| Crystal | Case | Functional | Remark | Vibrational frequency in the harmonic approximation [cm-1] |
|---|---|---|---|---|
| α-cristobalite SiO2(101) slab bearing 4.9 single silanols (≡Si-OH) per square nanometer of surface | band of the Si-O stretch of O bonded to Mo and Si (mixed with the Mo-O stretch of O bonded to Mo and Si; one mode per cell) at the reacting site before the step O-MoCl3(OH)* + H2O → O-MoCl2(OH)2* + HCl (earlier: MoCl5 binds at O-H and loses Cl as HCl, then H2O replaces the grafted group's Cl with OH, releasing HCl), 1.6 nm² surface cell | PBEsol | such values missed their lab check in r2SCAN+rVV10 | 955 |